| crystal | symmetry | case | method | remark | result |
|---|---|---|---|---|---|
| orthorhombic LaPtGa | Pnma | r2SCAN structure, axes b < a < c | HSE06 + Boltzmann transport with a constant mean free path | not checked against measurements | transverse orbital magnetoresistance Δρ/ρ at Bλ = 100 T nm (averaged over three axes) 3.1 %; transverse orbital magnetoresistance Δρ/ρ at Bλ = 1000 T nm (averaged over three axes) 72 %; orbital Δρ/ρ (B ∥ I, three-axis average, Bℓ = 100 T nm) 2.0 %; orbital Δρ/ρ (B ∥ I, three-axis average, Bℓ = 1000 T nm) 33 % |
| low-density non-crystalline InGaZnO4 (mass density 4.75 g/cm³) | - | Ga atom (bonded to 4 O; 3.69 Å from the defect) at an O vacancy (charge +2; the missing O was bonded to 1 Ga and 2 Zn; nearest metals Ga at 2.5 Å, Zn at 2.8 Å, Zn at 2.9 Å, In at 3.0 Å and Ga at 3.7 Å) | DFT (r2SCAN) | not checked against measurements; a learned potential made the glass; without the cell's charged background, about 0.2 eV higher per unit of positive charge; with the core hole its sign may differ | initial-state Ga 1s core-level shift (CLS) from the mean Ga binding energy in the defect-free film 1.01 eV; initial-state gallium 1s core-electron binding energy minus that of the same atom without the defect 0.34 eV |
| bare NiSi(010), in the setting Pnma, whose b is the shortest axis | - | Cl atom (bonded to Si, and to Ni of the surface; one of 2 alike) of intact adsorbed SiHCl3, coverage 0.89 per nm² | r2SCAN ΔSCF on r2SCAN+rVV10 geometries | not checked against measurements; the thin slab distorts; the surface is metastable, as it has a lower form; at best metastable, as a reacted form is lower | Cl 2p3/2 binding energy plus the adsorbate-free surface's work function minus the 2p3/2 binding energy of Cl bonded to Si in gaseous SiHCl3 -3.34 eV; Cl 2p3/2 CLS in the initial-state approximation, relative to Cl bonded to Si in gas-phase SiHCl3, after addition of the adsorbate-free slab's work function -0.37 eV; Cl 2p3/2 BE shift due to final-state effects, referenced to Cl bound to Si in SiHCl3 vapor (WF of the adsorbate-free surface added to the BE) -2.97 eV |
| Ge (Fd-3m) with Si on 0.781% of the Ge sites (3.4×10²⁰ cm⁻³) | - | periodic array of neutral dopants, at the undoped r2SCAN lattice, no spin-orbit coupling, conduction band edge taken at L | LAK on r2SCAN geometries | not checked against measurements | doped-to-undoped conduction band velocity ratio at the filling level for one electron per dopant, corrected for supercell band folding 1; spectral weight of the unfolded conduction band at the hypothetical E_F for n = N_dopant 100 %; proportion of conduction-band wavefunction weight on Si sites at E_F assuming one electron per dopant 0.6 %; percentage contribution of the replaced atom to the undoped conduction band, at the level it would fill to if each dopant gave one electron 0.8 % |
| In segregant at the coincidence interface between Cu(111) and β-Si3N4(0001) | - | one solute atom per 0.50 nm², matched at 9:1 surface cells, rotated by 0°, Si3N4 strained by -0.3% and -0.3% | DFT-PBEsol | the same calculation in r2SCAN missed its lab check; an idealized interface, with no sites tried inside the Si3N4; the conductor would break within itself first; the fracture surfaces are metastable; includes a transfer of charge that parted faces wouldn't have | change in ideal work of separation per segregant atom, Rice-Wang thermodynamic model, segregant on the Si3N4 fracture surface (negative if embrittling) -0.25 eV |
| reaction Co(tmeda)Cl2(g) + 6 SiH3Cl(g) → CoSi2(s) + tmeda(g) + 4 SiCl2(g) + 9 H2(g) | - | tmeda: tetramethylethylenediamine | r2SCAN+rVV10//rev-vdW-DF2 | this method missed its lab check, putting depositions too far uphill | electronic energy of reaction 4.94 eV; reaction free energy ΔG(T = 200 °C, p_i = 1 bar for each gas) 0.36 eV; reaction free energy ΔG(T = 300 °C, p_i = 1 bar for each gas) -0.47 eV; reaction free energy ΔG(T = 400 °C, p_i = 1 bar for each gas) -1.31 eV |
| wurtzite AlN co-doped with Be (16.7% of cation sites) and Zr (16.7% of cation sites) | - | stress-free, one quasi-random Al32Be8Zr8N48 cell | r2SCAN+rVV10 | this method missed its lab check | electromechanical coupling coefficient k_t² 12.8 % |
| zinc blende silicon carbide | - | interstitial hydrogen, 3C polytype, charge 0, spin 1/2, about Cs symmetry, nucleus: C with 4 Si at 1.88 to 1.89 Å, 3.56 Å from the atom with the most spin, mean of 3 alike | PBEsol on HSE06 geometries | this charge is never the stable one; the cell is far too small for this state | isotropic ¹³C hyperfine coupling constant 22.8 MHz; ¹³C anisotropic hyperfine parameter b (A∥ = a + 2b) 0.06 MHz; net unpaired spin inside the atomic Voronoi polyhedron 0.004 electrons |
| gas-phase reaction TiCl(NH2)3 → Ti(NH2)3 + Cl | - | - | a collision-limit estimate on CCSD(T)//PBE0-D3(BJ) | not checked against measurements | upper-bound log10 k(p→∞) at 200 °C, with k in s⁻¹ -31.5; upper-bound log10 k(p→∞) at 300 °C, with k in s⁻¹ -23.0; upper-bound log10 k(p→∞) at 400 °C, with k in s⁻¹ -17.1 |
| AlMe2Cl adsorbed on bare α-Al2O3(0001) | - | coverage 0.73 per nm², intact | rev-vdW-DF2//r2SCAN+rVV10 | not checked against measurements | adsorption energy referenced to half a gas-phase [AlMe2Cl]2 molecule -3.38 eV |
| an interstitial O2 molecule in amorphous In-Ga oxide (In:Ga = 1:1) | - | at a site beside a void where it rests at charge 0 as a triplet O2 molecule, with O bonded to no metal, and O bonded to In at 2.44 Å | DFT (r2SCAN) | a learned potential made the glass; not checked against measurements, and a related check on crystals missed; one site in one model | trap depth E_c − E_t (-2/0) 0.62 eV; trap depth E_c − E_t (-1/0) 0.81 eV; trap depth E_c − E_t (-2/-1) 0.42 eV |
| vacancy of Cl in free-standing monolayer ZrNCl (β) | - | - | r2SCAN+rVV10 | depends on the cell's size; not checked against measurements | defect formation energy in the neutral charge state, with the chemical potential set by Cl2 gas 3.90 eV |
| β-silicon nitride | - | interstitial iridium, in its lowest form at each charge | hybrid DFT (HSE06) | not checked against measurements | hydrostatic strain-induced shift in formation energy for charge state q = -1 at ΔV/V = -1.5%, with E_F at the valence band maximum 108 meV; hydrostatic strain-induced shift in formation energy for charge state q = -1 at ΔV/V = +1.5%, with E_F at the valence band maximum -112 meV; ΔE_form (-2% biaxial strain, (001) plane, q = -1, E_F at VBM) 57 meV; ΔE_form (+2% biaxial strain, (001) plane, q = -1, E_F at VBM) -101 meV; change in defect formation energy at -1% strain under uniaxial stress along [100] for charge state -1, most favorable orientation, Fermi level at the VBM -124 meV; change in defect formation energy at +1% strain under uniaxial stress along [100] for charge state -1, most favorable orientation, Fermi level at the VBM -167 meV |
| carbon at a Σ5 coincidence-site-lattice symmetric tilt boundary in fcc Rh, (310) plane and [001] tilt axis | - | interstitial, 1.09 solute atoms per nm² | r2SCAN + Landauer transport | this method missed its lab check on pure metals' clean boundaries; may not be converged | increase in resistance-area product over the clean boundary 0.002 fΩ m²; AR 0.526 fΩ m²; mean electron reflectance 55.4 %; Landauer conductance per unit cross-sectional area 1.054 ×10¹⁵ S/m² |
| H2S on OH-terminated hexagonal La2O3(0001) with 10.0 OH per square nanometre | - | coverage 0.83 per nm², intact | RPA+rSE@PBEsol//r2SCAN+rVV10 | not checked against measurements; one of several forms of this termination; the surface is metastable, as it has a lower form; at best metastable, as a reacted form is lower in r2SCAN+rVV10 | E_ad (negative values indicate attraction to the surface) -0.49 eV |
| dissociative electron capture by gaseous CoCl2(PH3) to give CoCl(PH3)⁻ and atomic chlorine | - | - | r2SCAN-D4//ωB97X-D3(BJ) | not checked against measurements | thermochemical reaction threshold ΔE(0 K) 2.28 eV |